Calculated properties

According to RPBE ΔSCF on r²SCAN+rVV10 geometries, a surface Co atom (bonded to 9 Co, and to O and Cl of the adsorbate; 0.2 Å above the adsorbate-free surface's top heavy atom) beside intact adsorbed MoOCl4 on bare Co(0001) (coverage 1.19 per nm²) (remark: its lab check passed, but had no case like this; at best metastable, as a reacted form is lower; about the mean of a spin-split line) has a cobalt 2p3/2 core-electron binding energy shift (ΔCEBE) from the same level in the substrate of -0.17 eV.

At the DFT-PBEsol level, rutile TiO2 with 1 Zn_Ti and 2 H_i per 16-f.u. cell (lowest arrangement found, stress-free, space group P1, the ideal rutile cell's axes a ≤ b) (remark: the same calculation in r2SCAN+rVV10 missed its lab check; the rutile cell can't hold a distortion that may lower it; functionals disagree on whether it's polar; the cell is polar, so this may be a frozen ferroelectric's response; undoped rutile TiO2 comes out much too soft) shows a soft-mode frequency along the a axis of 58 cm⁻¹, a polar soft-mode frequency ωSM along b of 58 cm⁻¹, a frequency of the soft mode polarized along c of 37 cm⁻¹, a soft-mode dielectric strength normalised to the sum over all polar phonons (E ∥ a) of 0.11, a soft-mode fraction of the ionic dielectric constant along b of 0.39 and a soft-mode share of the c-axis lattice permittivity of 0.62.

According to DFT-r2SCAN, a •N=Si2 center near the Si3N4 interface with polar GaN surfaces (4.6 Å into the amorphous Si3N4 from interface 2, the N face, (000-1), of GaN against Si3N4) (remark: one site in one model; shallow levels aren't counted) has a stable charge state at the VBM of GaN of 0.00 e and a lowest-energy charge state with the Fermi level at the GaN CBM of -1 e.

According to LAK on r²SCAN geometries, an O atom (bonded to 1 In and 3 Zn; 3.18 Å from the defect) at interstitial H (charge -1; as a hydroxyl; nearest metals Zn at 2.5 Å, Zn at 2.6 Å, Ga at 2.7 Å, In at 2.7 Å and In at 2.8 Å) in a-In–Ga–Zn–O with cation ratio In:Ga:Zn = 5:1:6 (remark: such values missed their lab check; a learned potential made the glass; it may ionize in a larger cell; metals trap two of the electrons, and in HSE06 such forms are almost never as stable as charge +1; includes a lasting rearrangement of the glass) has a NQCC C_Q for ¹⁷O of -2.79 MHz.